{"compound": "1L WSSe (Se side down) in contact with Pb (111)", "method": "r2SCAN+rVV10", "unrelaxed work of adhesion [J/m2]": 0.384, "out-of-plane spacing between the 2D layer and the electrode [Å]": 3.46, "contact work function [eV]": 3.86, "vacuum level shift on adding the 2D layer [eV]": 0.906}
{"compound": "1L WSSe (S side down) in contact with VTe2", "method": "r2SCAN+rVV10", "unrelaxed work of adhesion [J/m2]": 0.286, "out-of-plane spacing between the 2D layer and the electrode [Å]": 3.54, "contact work function [eV]": 4.83, "vacuum level shift on adding the 2D layer [eV]": -0.648}
{"compound": "monolayer SnSe2 on Nb(110)", "method": "r2SCAN+rVV10", "remark": "the sheet didn't stay whole", "unrelaxed work of adhesion [J/m2]": 6.09, "out-of-plane spacing between the 2D layer and the electrode [Å]": 1.88, "contact work function [eV]": 4.62, "vacuum level shift on adding the 2D layer [eV]": 1.03}
{"compound": "1L α-In2Se3 (octahedral In down) in contact with graphite", "method": "r2SCAN+rVV10", "unrelaxed work of adhesion [J/m2]": 0.304, "out-of-plane spacing between the 2D layer and the electrode [Å]": 3.46, "contact work function [eV]": 4.31, "vacuum level shift on adding the 2D layer [eV]": -0.338}
{"compound": "1L GeS in contact with NbSe2", "method": "r2SCAN+rVV10", "unrelaxed work of adhesion [J/m2]": 0.327, "out-of-plane spacing between the 2D layer and the electrode [Å]": 3.17, "contact work function [eV]": 5.75, "vacuum level shift on adding the 2D layer [eV]": -0.420}
{"compound": "1L phosphorene in contact with HfSiS", "method": "r2SCAN+rVV10", "unrelaxed work of adhesion [J/m2]": 0.306, "out-of-plane spacing between the 2D layer and the electrode [Å]": 3.35, "contact work function [eV]": 4.75, "vacuum level shift on adding the 2D layer [eV]": -0.0200}
{"compound": "1L ZrNCl in contact with Os (10-10)", "method": "r2SCAN+rVV10", "unrelaxed work of adhesion [J/m2]": 0.552, "out-of-plane spacing between the 2D layer and the electrode [Å]": 2.69, "contact work function [eV]": 5.10, "vacuum level shift on adding the 2D layer [eV]": -0.417}
{"compound": "monolayer PtSe2 on Cu(110)", "method": "r2SCAN+rVV10", "unrelaxed work of adhesion [J/m2]": 1.28, "out-of-plane spacing between the 2D layer and the electrode [Å]": 2.08, "contact work function [eV]": 4.52, "vacuum level shift on adding the 2D layer [eV]": 0.344}
{"compound": "1L InSe in contact with CoSi2 (111)", "method": "r2SCAN+rVV10", "unrelaxed work of adhesion [J/m2]": 0.326, "out-of-plane spacing between the 2D layer and the electrode [Å]": 3.02, "contact work function [eV]": 5.11, "vacuum level shift on adding the 2D layer [eV]": -0.373}
{"compound": "1L MoSi2N4 in contact with Cu (110)", "method": "r2SCAN+rVV10", "unrelaxed work of adhesion [J/m2]": 0.533, "out-of-plane spacing between the 2D layer and the electrode [Å]": 2.49, "contact work function [eV]": 4.49, "vacuum level shift on adding the 2D layer [eV]": -0.988}
{"compound": "1L WSe2 in contact with NiAl (110)", "method": "r2SCAN+rVV10", "unrelaxed work of adhesion [J/m2]": 0.595, "out-of-plane spacing between the 2D layer and the electrode [Å]": 2.57, "contact work function [eV]": 4.89, "vacuum level shift on adding the 2D layer [eV]": -0.678}
{"compound": "1L ZrSe3 in contact with Pb (110)", "method": "r2SCAN+rVV10", "remark": "the sheet didn't stay whole", "unrelaxed work of adhesion [J/m2]": 0.862, "out-of-plane spacing between the 2D layer and the electrode [Å]": 2.83, "contact work function [eV]": 3.77, "vacuum level shift on adding the 2D layer [eV]": 1.21}
{"compound": "monolayer Sb2Te3 on VTe2", "method": "r2SCAN+rVV10", "unrelaxed work of adhesion [J/m2]": 0.276, "out-of-plane spacing between the 2D layer and the electrode [Å]": 3.60, "contact work function [eV]": 4.83, "vacuum level shift on adding the 2D layer [eV]": -0.0801}
{"compound": "1L PtSe2 in contact with Ti2CCl2", "method": "r2SCAN+rVV10", "unrelaxed work of adhesion [J/m2]": 0.241, "out-of-plane spacing between the 2D layer and the electrode [Å]": 3.44, "contact work function [eV]": 4.64, "vacuum level shift on adding the 2D layer [eV]": 0.126}
{"compound": "monolayer InSe on V(110)", "method": "r2SCAN+rVV10", "remark": "the sheet didn't stay whole", "unrelaxed work of adhesion [J/m2]": 4.48, "out-of-plane spacing between the 2D layer and the electrode [Å]": 1.90, "contact work function [eV]": 4.97, "vacuum level shift on adding the 2D layer [eV]": 0.0882}
{"compound": "1L MoSi2N4 in contact with Ag (110)", "method": "r2SCAN+rVV10", "unrelaxed work of adhesion [J/m2]": 0.427, "out-of-plane spacing between the 2D layer and the electrode [Å]": 2.88, "contact work function [eV]": 4.20, "vacuum level shift on adding the 2D layer [eV]": -0.635}
{"compound": "1L ZrS2 in contact with Rh (110)", "method": "r2SCAN+rVV10", "remark": "the sheet didn't stay whole", "unrelaxed work of adhesion [J/m2]": 2.30, "out-of-plane spacing between the 2D layer and the electrode [Å]": 1.78, "contact work function [eV]": 4.48, "vacuum level shift on adding the 2D layer [eV]": 0.829}
{"compound": "monolayer GeS on AuIn2(111)", "method": "r2SCAN+rVV10", "unrelaxed work of adhesion [J/m2]": 0.563, "out-of-plane spacing between the 2D layer and the electrode [Å]": 2.63, "contact work function [eV]": 4.22, "vacuum level shift on adding the 2D layer [eV]": -0.0715}
{"compound": "1L HfS2 in contact with CoSi2 (111)", "method": "r2SCAN+rVV10", "unrelaxed work of adhesion [J/m2]": 0.455, "out-of-plane spacing between the 2D layer and the electrode [Å]": 2.63, "contact work function [eV]": 5.14, "vacuum level shift on adding the 2D layer [eV]": -0.0328}
{"compound": "monolayer Bi2Se3 on Ni(111)", "method": "r2SCAN+rVV10", "unrelaxed work of adhesion [J/m2]": 1.39, "out-of-plane spacing between the 2D layer and the electrode [Å]": 2.02, "contact work function [eV]": 5.10, "vacuum level shift on adding the 2D layer [eV]": -0.376}
{"compound": "1L HfS2 in contact with NbC (100)", "method": "r2SCAN+rVV10", "unrelaxed work of adhesion [J/m2]": 0.935, "out-of-plane spacing between the 2D layer and the electrode [Å]": 2.77, "contact work function [eV]": 3.71, "vacuum level shift on adding the 2D layer [eV]": 1.32}
{"compound": "1L HfS2 in contact with ZrSiSe", "method": "r2SCAN+rVV10", "unrelaxed work of adhesion [J/m2]": 0.261, "out-of-plane spacing between the 2D layer and the electrode [Å]": 3.32, "contact work function [eV]": 4.89, "vacuum level shift on adding the 2D layer [eV]": 0.272}
{"compound": "1L PtSe2 in contact with Al (110)", "method": "r2SCAN+rVV10", "unrelaxed work of adhesion [J/m2]": 0.871, "out-of-plane spacing between the 2D layer and the electrode [Å]": 2.37, "contact work function [eV]": 4.10, "vacuum level shift on adding the 2D layer [eV]": 0.726}
{"compound": "1L ZrS2 in contact with Mg (0001)", "method": "r2SCAN+rVV10", "unrelaxed work of adhesion [J/m2]": 1.04, "out-of-plane spacing between the 2D layer and the electrode [Å]": 2.14, "contact work function [eV]": 3.75, "vacuum level shift on adding the 2D layer [eV]": 1.45}